{"compound": "PdAuZnAl", "space_group": "F-43m", "method": "r2SCAN", "L* (CIELAB colour)": 80, "CIELAB a*": 36, "colour coordinate b*": 19, "colour coordinate C* (CIELAB)": 41}